formula & space group & method & average volume per atom [Å³ per atom] \\
\hline
HfTiTe & P4/nmm, #129 & r²SCAN+D4 & 23.4 \\
CaTi$_3$N$_4$ & R$\bar{3}$m, #166 & r²SCAN & 10.4 \\